cubic Si3N4
functional: HSE06@PBE
calculated smallest direct gap: 4.657 eV
expt.: band gap = 4.8 eV (c (cubic))